* the reaction NH3* → NH2* + H* on Ru(0001) precovered with 5.9 NH per nm², 1.02 nm² cell: RPBE//rev-vdW-DF2 (remark: not checked against measurements; the layer rearranges into a lower form than its reference) ΔE of reaction with adsorbates at infinite separation -0.14 eV
* conversion of the ring species cyclo[C(CH)CHCHCHCHCH]* to cyclo[C(C)CHCHCHCHCH]* with release of H* onto Mo(110): rev-vdW-DF2 (remark: not checked against measurements) ΔE of reaction with adsorbates at infinite separation -0.26 eV